Computed values

[DFT-LDA] Na3InCl6 in P-31c, V_Na^× (site 2 of 2), supercell of 40 atoms (remark: doubtful: the moment doesn't fit the electron count, so bands are partly filled on this k-mesh): net spin moment of the cell = 0.865 μB, largest spin moment on one atom = 0.066 μB
[DFT-LDA] orthorhombic SiS2, Rh_Si, 25% Rh doping: net spin moment of the cell = 1 μB, largest spin moment on one atom = 0.359 μB
[r2SCAN meta-GGA] La2MoO6 in P21/c, Mo_La^×, supercell of 36 atoms: net spin moment of the cell = 3 μB
[r2SCAN meta-GGA] Cs4AuHCl2 in P2/m, Te_Cl (site 1 of 2), sublattice concentration 1/8: net spin moment of the cell = 1 μB, largest spin moment on one atom = 0.757 μB
[r2SCAN meta-GGA] LiScRhSb in F-43m, V_Sb^×, supercell of 64 atoms (remark: doubtful: the moment doesn't fit the electron count, so bands are partly filled on this k-mesh): net spin moment of the cell = 3.25 μB, largest spin moment on one atom = 0.130 μB
[DFT-LDA] CsKSeF6 in P312, neutral Cs interstitial, 27-atom cell: net spin moment of the cell = 0.999 μB, largest spin moment on one atom = 0.160 μB
[r2SCAN meta-GGA] In6AlP6As in R3m, V_P^× (site 2 of 6), supercell of 42 atoms (remark: doubtful): net spin moment of the cell = 0.333 μB, largest spin moment on one atom = 0.035 μB
[r2SCAN meta-GGA] MgIn2O4 in Imma, Cu_Mg, sublattice concentration 1/4: net spin moment of the cell = 1.015 μB, largest spin moment on one atom = 0.689 μB
[r2SCAN meta-GGA] Sr2SnO4 in Pbam, In_Sn, sublattice concentration 1/4: net spin moment of the cell = 1 μB, largest spin moment on one atom = 0.182 μB
[r2SCAN0] In7GaPAs7 in P1, V_As^× (site 2 of 7), supercell of 32 atoms (remark: doubtful: the moment doesn't fit the electron count, so bands are partly filled on this k-mesh): net spin moment of the cell = 0.501 μB, largest spin moment on one atom = 0.090 μB
[DFT (PBEsol)] pyroxene-type BiGaO3, Zr_Bi, sublattice concentration 1/8: net spin moment of the cell = 1 μB, largest spin moment on one atom = 0.101 μB
[WC] L10 CoPt in P4/mmm, As_Co, sublattice concentration 1/16 (remark: doubtful): net spin moment of the cell = 33.59 μB
[r2SCAN+rVV10] RuTlF6 in R-3, Ir_Ru, sublattice concentration 1/4: net spin moment of the cell = 11 μB, largest spin moment on one atom = 1.815 μB
[r2SCAN meta-GGA] rhombohedral LaGaO3 in R-3c, K substituting for La, 1 in 8: net spin moment of the cell = 2 μB, largest spin moment on one atom = 0.164 μB
[DFT (PBEsol)] LaAsO4 in I41/a, Ge_As, sublattice concentration 1/4: net spin moment of the cell = 1 μB, largest spin moment on one atom = 0.143 μB
[HSE06 hybrid DFT] Cu2Cr3SbSe8 in R-3m, V_Cu^×, supercell of 28 atoms: net spin moment of the cell = 17.07 μB, largest spin moment on one atom = 3.126 μB